Calculated properties

| Compound | Space group | Method | Remark | Enthalpy of mixing ΔH_mix from the Pnma end members BiInO₃ and LaInO₃ [meV/atom] |
|---|---|---|---|---|
| La₃BiIn₄O₁₂ | #6 | PBEsol+D3 | doubtful: it includes the strain energy of another functional's geometry | -2.437 |